{"formula": "Co2AlSn", "sg": "P4/mmm", "case": "P4/mmm order with 33% unlike pairs", "xc": "r2SCAN", "remark": "doubtful: it includes the strain energy of another functional's geometry", "E_rel (reference: P4/mmm ordering, 67% unlike pairs) [meV/atom]": 7.703}